Computed values

Calculations on zinc-blende InAs (space group F-43m) with r²SCAN+rVV10 yield an elastic shear modulus of 29 GPa and a Young's modulus E of 74 GPa. When it is measured, the shear modulus is 28 GPa and the Young's modulus is 74 GPa.
Calculations on LaMoO4 (space group C2/c) with r2SCAN yield an elastic shear modulus of 52 GPa and a Young's modulus E of 137 GPa.
Calculations on cubic PbTiO3 (space group Pm-3m) with r2SCAN yield an elastic shear modulus of 103 GPa and a Young's modulus E of 263 GPa. Experimentally, PbTiO3 (P4mm) has a Young's modulus of 81 GPa (298 K).
With r2SCAN, we obtain for Al2V4O9 (space group P-3c1) an elastic shear modulus of 118 GPa and a Young's modulus E of 302 GPa.